[r2SCAN+rVV10] ordered Mg0.2Zn0.8Te (I-4, no. 82): ⟨γ⟩_Wulff = 0.44 J/m², percentage area of the main crystallographic form in the equilibrium habit = 65 %, equilibrium morphology flatness = 1, elongation of the Wulff polyhedron = 1.01, Wulff shape sphericity Ψ = 0.91, E_f of a 5 nm nanoparticle = -0.516 eV atom⁻¹
[r2SCAN meta-GGA] AlNb4C2 (P63/mmc, no. 194): ⟨γ⟩_Wulff = 2.61 J/m², percentage area of the main crystallographic form in the equilibrium habit = 32 %, elongation of the Wulff polyhedron = 1.06, Wulff shape sphericity Ψ = 0.94, E_f of a 5 nm nanoparticle = -0.302 eV atom⁻¹
[r2SCAN meta-GGA] Ga2MgSiN4 (Pmn21, no. 31): ⟨γ⟩_Wulff = 2.08 J/m², percentage area of the main crystallographic form in the equilibrium habit = 40 %, equilibrium morphology flatness = 1.011, E_f of a 5 nm nanoparticle = -0.808 eV atom⁻¹
[r2SCAN meta-GGA] Ni4La3Si4 (Immm, no. 71): ⟨γ⟩_Wulff = 1.18 J/m², percentage area of the main crystallographic form in the equilibrium habit = 61 %, equilibrium morphology flatness = 1.07, elongation of the Wulff polyhedron = 1.01, Wulff shape sphericity Ψ = 0.92, E_f of a 5 nm nanoparticle = -0.580 eV atom⁻¹
[r2SCAN meta-GGA] Ti6CN (C2): ⟨γ⟩_Wulff = 1.933 J/m², percentage area of the main crystallographic form in the equilibrium habit = 51 %, equilibrium morphology flatness = 1.06, elongation of the Wulff polyhedron = 1.01, Wulff shape sphericity Ψ = 0.88, E_f of a 5 nm nanoparticle = -0.499 eV atom⁻¹
[r2SCAN meta-GGA] GaTcSc4 (F-43m, no. 216): ⟨γ⟩_Wulff = 1.43 J/m², equilibrium morphology flatness = 1, elongation of the Wulff polyhedron = 1, Wulff shape sphericity Ψ = 0.98, E_f of a 5 nm nanoparticle = -0.107 eV atom⁻¹
[r2SCAN meta-GGA] ZrGe2O6 (P42/mnm, no. 136): ⟨γ⟩_Wulff = 0.60 J/m², percentage area of the main crystallographic form in the equilibrium habit = 97 %, equilibrium morphology flatness = 1, elongation of the Wulff polyhedron = 1.3, Wulff shape sphericity Ψ = 0.85, E_f of a 5 nm nanoparticle = -2.293 eV atom⁻¹
[r2SCAN+rVV10] Cu7Si (P-6m2, no. 187): ⟨γ⟩_Wulff = 1.82 J/m², percentage area of the main crystallographic form in the equilibrium habit = 35 %, equilibrium morphology flatness = 1, elongation of the Wulff polyhedron = 1.05, Wulff shape sphericity Ψ = 0.95, E_f of a 5 nm nanoparticle = 0.115 eV atom⁻¹